[r²SCAN+rVV10] single Ru adatom on a 1-ML pseudomorphic Pd overlayer on Cu(111) (remark: this method missed its lab check on metal adatoms; a lower site may have been missed; the adatom is metastable, as it's lower once it enters or rearranges the surface; the adatom is partly embedded, or the surface buckles under it; the added element's arrangement is assumed): adsorption energy referenced to the isolated gas-phase atom (negative if bound) = -3.833 eV
[RPBE] single adsorbed Ir atom on Ir(111) surface-alloyed with In to 25% of the top layer (remark: the same calculation in r2SCAN+rVV10 missed its lab check on metal adatoms; the added element's arrangement is assumed): adsorption energy referenced to the isolated gas-phase atom (negative if bound) = -4.728 eV
[DFT (PBEsol)] isolated Cu adatom on Mo(110) under 1.5% biaxial tensile strain (remark: the same calculation in r2SCAN+rVV10 missed its lab check on metal adatoms): adsorption energy referenced to the isolated gas-phase atom (negative if bound) = -3.742 eV
[RPBE] individual molybdenum adatom on a two-monolayer pseudomorphic niobium film on W(110) (remark: the same calculation in r2SCAN+rVV10 missed its lab check on metal adatoms; the added element's arrangement is assumed): adsorption energy referenced to the isolated gas-phase atom (negative if bound) = -3.719 eV
[r²SCAN+rVV10] Ru monomer on Ru(0001) (remark: this method missed its lab check on metal adatoms; functionals disagree on its spin): adsorption energy referenced to the isolated gas-phase atom (negative if bound) = -5.267 eV
[RPBE] single Mo adatom on Ta(110) with 0.25 ML Ag substituted into the top layer (remark: the same calculation in r2SCAN+rVV10 missed its lab check on metal adatoms; the added element's arrangement is assumed): adsorption energy referenced to the isolated gas-phase atom (negative if bound) = -4.090 eV
[DFT (PBEsol)] single Cu atom adsorbed on Rh(111) at a biaxial strain of −3% (remark: the same calculation in r2SCAN+rVV10 missed its lab check on metal adatoms): adsorption energy referenced to the isolated gas-phase atom (negative if bound) = -3.364 eV